DFT results

NbSnS<sub>4</sub> (C2/m, monoclinic), ultrathin sheet, 2 layers by rev-vdW-DF2 => cleavage energy 0.36 J/m2